Computed values

Calculations on Sc-substituted R3m InGaZnO4 (Zn-site fraction 6.25%, dopant density 7.7×10²⁰ cm⁻³) (crystal with Ga and Zn in separate layers, periodic array of neutral dopants, at the undoped r2SCAN lattice, no spin-orbit coupling) with DFT (r2SCAN) (remark: not checked against measurements) yield a center of gravity of the scandium d level in the conduction band referenced to the valence band maximum of 5.29 eV, a Sc d-band minimum in the conduction band (relative to E_V) of 5.20 eV, a highest energy of the Sc d manifold in the CB relative to the VB edge of 5.44 eV, an electron occupancy of the resonant Sc d level in the CB of 0.0 % and a Sc character of the Sc d level in the conduction band of 50 %.